Task: estimate the r2SCAN+rVV10 result for the (010) surface of KIn3Cl6 [Pmc21] (remark: perhaps lowered by a distortion).
Answer: specific surface energy 0.12 J/m^2

Task: estimate the r2SCAN+rVV10 result for CsB$_{3}$Se$_{5}$ [No. 4].
Answer: computed smallest direct band-gap energy E$_{g}$,dir 2.60 eV

Q: What does DFT-r2SCAN give for Ir$_{5}$Si$_{3}$ [No. 166]?
A: The modulus of elasticity in shear is 108 GPa and the Young's modulus is 285 GPa.

Q: What does phonons at Γ and the response to a field (r2SCAN) give for SnGeTe$_{2}$ [No. 10]?
A: The ε$_{static}$ as supplied to AMSET is 23.6 and the ħω_po is 19 meV.